DFT results

the In<sub>3</sub>NPAs(11-20) surface [P3m1] (8.0 Å thick) was studied in PBE, where its CBM depth below vacuum equals 4.24 eV. Within PET-MAD-S 1.6 (machine-learned potential), a neutral Si vacancy (VSi) in Ge<sub>3</sub>Si [R3m] (Ge-rich limit, 28-atom supercell) is found to have an E<sub>f</sub> of 2.75 eV. Within HSE06@PBE, the delafossite AlAgO<sub>2</sub>(11-20) surface [R-3m] (4.4 Å thick) is found to have an ionization potential (IP) of 6.39 eV. In<sub>4</sub>Se<sub>3</sub>S [P3m1] was studied in LDA, where its theoretical largest gap near E<sub>F</sub> equals 0.237 eV and its theoretical ε(lowest unoccupied) − ε(highest occupied) equals 0.237 eV. Within r²SCAN, TaVO<sub>4</sub> [F222] is found to have a theoretical E<sub>g</sub> of 0.00 eV. The (11-20) surface of BaSn5 [P6/mmm] (5.3 Å film) was studied in LDA (remark: doubtful), where its near-Fermi-level density of states (DOS, window half-width ≈ 0.2 eV) equals 0.356 states/eV per atom. Within rev-vdW-DF2, a sheet of 2H-WTe<sub>2</sub> (2-layer) is found to have a CBM depth below vacuum of 3.84 eV. Se substituting for P (SeP) in Mn<sub>2</sub>CsP<sub>2</sub> [I4/mmm] (substitution level 1/10) was studied in PBE, where its near-Fermi-level density of states (DOS, window half-width ≈ 0.4 eV) equals 0.694 states/eV per atom, its spin polarisation in the vicinity of the Fermi level equals -56.40 %, its net spin magnetisation per cell equals 17.87 μB and its largest local spin magnetic moment μ<sub>spin</sub> equals 1.930 μB.